1. amorphous InGaZnO4 with 6.9 OH per nm², band of the W-O stretch of OH bonded to Ga and W (one mode per cell) at the reacting site after the step O-WF5* + H2O → O-WF4(OH)* + HF (earlier: WF6 binds at O-H and loses F as HF), 1.2 nm² cell: rev-vdW-DF2 (remark: one small patch, and a learned potential made the glass; the product may have lower forms) mean length of the stretching bonds 2.109 Å
2. hydroxylated α-cristobalite SiO2(101) (single silanols, 4.9 OH/nm²), band of the Si-O stretch of OH bonded to Si (mixed with the motion of the slab's own bonds; bend of OH bonded to Si; the higher in wavenumber of 2 such; 2 modes per cell) at the reacting site before the step O-MoCl4* + N2H4 → O-MoCl3(NHNH2)* + HCl (earlier: MoCl5 binds at O-H and loses Cl as HCl), 1.6 nm² cell: GGA-PBEsol mean length of the stretching bonds 1.633 Å
3. aminated monoclinic HfO2(001) with surface densities of 3.8 bridging NH2/nm² and 3.8 bridging OH/nm², band of the O-H stretch of hydrogen-bonded OH bonded to two Hf (3 modes per cell) at the reacting site before the step N-H* + HfCl4 → N-HfCl3* + HCl, 1.1 nm² cell: r²SCAN+rVV10 mean length of the stretching bonds 0.997 Å, Cartesian force constant between the bond's two atoms (along the bond) 33.4 eV/Å², hydrogen-bond length from H to O 1.71 Å
4. Si(001)-(2×1) surface terminated with hydrogen except at the reaction site, band of the antisymmetric Ge-H stretch of GeH3 bonded to Ge (2 modes per cell) at the reacting site after the step Ge2H6(g) → Ge2H5* + H* (at the two atoms of one dimer (bare Si and bare Si)), 2.4 nm² cell: GGA-PBEsol (remark: the product may have lower forms) mean length of the stretching bonds 1.536 Å
5. surface-hydroxylated α-Al2O3(0001) with bridge-bonded OH at an areal density of 15.3 nm⁻², band of the O-H stretch of weakly hydrogen-bonded OH bonded to two Al (the lower in wavenumber of 2 such; one mode per cell) at the reacting site before the step O-SiMe3* + Al2Me6 → O-Al2Me5* + SiMe4 (earlier: SiMe3(NMe2) binds at O-H and loses NMe2 as HNMe2), 1.4 nm² cell: rev-vdW-DF2 mean length of the stretching bonds 0.968 Å
6. clean (110) surface of molybdenum, band of the symmetric C-H stretch of CH3 bonded to Si (one mode per cell) at the reacting site before the step F* + SiMe3* → SiMe3F (earlier: SiMe3F dissociates at its bond to F), 1.1 nm² cell: rev-vdW-DF2 mean length of the stretching bonds 1.104 Å
7. β-Si3N4(0001) with 6.0 NH2/nm² and 6.0 NH/nm², band of the antisymmetric N-H stretch of NH2 bonded to Hf (2 modes per cell) at the reacting site after the step N-Hf(NH2)(NMe2)2* + NH3 → N-Hf(NH2)2(NMe2)* + HNMe2 (earlier: Hf(NMe2)4 binds at N-H and loses NMe2 as HNMe2, then NH3 replaces the grafted group's NMe2 with NH2, releasing HNMe2), 1.5 nm² cell: GGA-PBEsol (remark: another conformer than in r2SCAN+rVV10; the product may have lower forms) mean length of the stretching bonds 1.022 Å